Formula, Space group, Case, Functional, Remark, Average change in bond distances from the unrelaxed bulk cut to the optimized geometry [%], Maximum internuclear distance across the wire [angstrom]
Co, P6_3/mmc, "isolated [0001] nanowire with a diameter of 0.58 nm, made, 10 atoms per repeat", GGA-PBEsol, -, -2.8, 4.9
Os, P6_3/mmc, "isolated [0001] nanowire with a diameter of 0.64 nm, made, 10 atoms per repeat", r²SCAN, "magnetic here, unlike the bulk, perhaps spuriously", -2.9, 5.4
TiN, Fm-3m, "isolated [100] nanowire with a diameter of 0.48 nm, made, 8 atoms per repeat, as Ti4N4", r²SCAN, -, -2.6, 3.0
Cu, Fm-3m, "isolated [100] nanowire with a diameter of 0.75 nm, made, 14 atoms per repeat", r²SCAN, -, -2.0, 6.2
CoSi, P2_13, "isolated [100] nanowire with a diameter of 0.43 nm, made, 6 atoms per repeat, as Co3Si3", r²SCAN, "partly reconstructed from the ideal cut; magnetic here, unlike the bulk, perhaps spuriously", -3.5, 2.8
WC, P-6m2, "isolated [10-10] nanowire with a diameter of 0.65 nm, made, 16 atoms per repeat, as W8C8", r²SCAN, "magnetic here, unlike the bulk, perhaps spuriously", -3.8, 5.6
NbAs, I4_1md, "isolated [100] nanowire with a diameter of 0.62 nm, made, 6 atoms per repeat, as Nb3As3", r²SCAN, -, 0.7, 3.9
Au, Fm-3m, "isolated [111] nanowire with a diameter of 0.47 nm, made, 7 atoms per repeat", r²SCAN, -, -3.5, 3.2
Ir, Fm-3m, "isolated [111] nanowire with a diameter of 0.92 nm, made, 31 atoms per repeat", r²SCAN, "magnetic here, unlike the bulk, perhaps spuriously", -2.0, 8.0
PtAl, P2_13, "isolated [111] nanowire with a diameter of 1.18 nm, made, 64 atoms per repeat, as Al32Pt32", r²SCAN, -, -1.2, 10.9
RuAl, Pm-3m, "free-standing 0.49 nm diameter [110] nanowire, 6 atoms per repeat, as Al3Ru3", r²SCAN, "partly reconstructed from the ideal cut; magnetic here, unlike the bulk, perhaps spuriously", -3.9, 3.4
NiAl, Pm-3m, "isolated [100] nanowire with a diameter of 0.46 nm, made, 4 atoms per repeat, as Al2Ni2", r²SCAN, "the relaxation wasn't fully converged; magnetic here, unlike the bulk, perhaps spuriously", -2.8, 2.9